At the ωB97M-V//r²SCAN+rVV10 level, the reaction F* + BuSH → SBu* + HF (BuSH = butanethiol) on a-SiO$_{2}$ with 4.1 F/nm² (A = 1.45 nm² per cell) (remark: r2SCAN+rVV10 missed its lab check on barriers; one patch of a glass that a learned potential made; the slab has a lower form) shows an activation barrier relative to the adsorbed state of 2.03 eV and a ΔE$_{TS}$ (vs. separated reactants) of 1.31 eV. At the HSE06-D3(BJ)//r²SCAN+rVV10 with a ωB97M-V cluster correction level, the reaction H2(g) + Cl* → H* + HCl(g) (exchange with a surface group; the two bonds swap partners) at a surface Si atom on Cl-passivated Si(111) (A = 1.15 nm² per surface cell) (remark: not checked against measurements; a higher saddle may lie on the way) shows an E$_{a}$ from the adsorbed state of 2.48 eV, a relative energy of the transition state (zero = separated reactants) of 2.45 eV and a backward barrier from the adsorbed products of 1.90 eV.